orthorhombic V$_2$B$_3$ (010)/hexagonal cadmium selenide (10-10) stack by r²SCAN+rVV10 → smallest cross-interface atomic separation 2.42 Å, interface dipole -0.53 eV
cubic tantalum nitride (100)/trigonal silicon nitride (10-10) stack by r²SCAN+rVV10 → smallest cross-interface atomic separation 1.68 Å, interface dipole -2.79 eV
a-HfO$_2$ with a largely disordered zirconium trialuminide overlayer by r2SCAN (remark: a learned potential made the glass) → separated-electrode WF 3.911 eV, rigid work of separation 2.200 J m-2
monolayer antimonene on Pb(111) by r²SCAN+rVV10 with HSE06 band edges (remark: this method failed a lab check: a barrier's change between two contacts, against spectra) → barrier height Φ$_{Bn}$ 0.66 eV, barrier height Φ$_{Bp}$ 0.809 eV
R-3m Ti8C5(01-12) on I-42d CdSnAs2(100) by r²SCAN+rVV10 with HSE06 band edges (remark: this method failed a lab check: a barrier's change between two metals on one substrate) → barrier height Φ$_{Bn}$ -0.41 eV, barrier height Φ$_{Bp}$ 0.60 eV
Fd-3m Y2Ti2O7(110) on Fm-3m Cs2PtCl6(110) by r²SCAN+rVV10 with HSE06 band edges → ΔE$_v$ (film relative to the substrate) 0.56 eV, ΔE$_c$ (film relative to the substrate) 1.90 eV
monoclinic bismuth oxide (10-1)/cubic silicon (100) stack by r²SCAN+rVV10 → separation work 1.40 J m-2, smallest cross-interface atomic separation 1.64 Å, interface dipole -1.53 eV
In$_{0.8125}$Ga$_{0.1875}$As$_{0.0625}$P$_{0.9375}$/In$_{0.875}$Al$_{0.125}$As$_{0.5625}$P$_{0.4375}$ on a (001) InP substrate by HSE06 with spin–orbit coupling → ΔE$_c$ (second layer relative to the first layer) -0.110 eV, ΔE$_v$ (first layer relative to the second layer) -0.171 eV, computed energy gap of the first layer 1.317 eV, computed energy gap of the second layer 1.036 eV
Au$_5$Sn contact to InGaAs$_2$ (001) by r2SCAN → interface energy 0.17 J m-2
CdMgS (Cd content 56.25%)/Hg$_{0.4375}$Zn$_{0.5625}$S$_{0.8125}$Se$_{0.1875}$ on a (001) ZnSe substrate by HSE06 with spin–orbit coupling → ΔE$_c$ (second layer relative to the first layer) -0.706 eV, ΔE$_v$ (first layer relative to the second layer) -0.676 eV, computed energy gap of the first layer 2.972 eV, computed energy gap of the second layer 1.590 eV
osmium contact to indium arsenide (110) by r²SCAN with HSE06 band edges (remark: this method failed a lab check: a barrier's change between two contacts on one III–V crystal; this method failed a lab check: a barrier's change between two nitrides or other such compounds on Si or Ge) → barrier height Φ$_{Bn}$ -0.83 eV, barrier height Φ$_{Bp}$ 1.08 eV
gallium nitride channel with an a-Y$_{0.5}$Zr$_{0.5}$O$_{1.5}$N$_{0.17}$ dielectric by r²SCAN with hybrid band edges (remark: a learned potential made the glass; this method failed a lab check: barrier for electrons) → CBO (insulator minus the semiconductor) 1.113 eV
Hf$_5$Si$_3$ contact to zinc oxide (10-10) by r2SCAN → interface energy -0.94 J m-2
NiBi$_2$ contact to 6H-SiC (000-1) by r2SCAN → interface energy 0.94 J m-2
Zr$_3$In contact to AlGaN$_2$ (0001) by r²SCAN with HSE06 band edges (remark: this method failed its lab check) → barrier height Φ$_{Bn}$ 1.36 eV, barrier height Φ$_{Bp}$ 2.82 eV
monoclinic hafnium oxide (10-1)/cubic iridium (100) stack by r²SCAN+rVV10 (remark: an idealized interface; this method failed its lab check) → relaxed-ion interfacial 1/C 0.4 m²/F, EOT increase with ions allowed to relax 0.1 Å